rhombohedral AlLaO3 (space group R-3c, #167), interstitial Cl atom
functional: r2SCAN
remark: the guest may have taken a host atom's site
Bader charge of the Cl atom in charge state +1: -0.83 e
Bader charge of the Cl atom in charge state -1: -0.83 e